First-principles data

Heusler MgNi2In; DFT (r2SCAN); plasma frequency: 6.52 eV; rms Fermi velocity: 6.44 ×10⁵ m/s; resistivity times mean free path: 7.65 ×10⁻¹⁶ Ω m²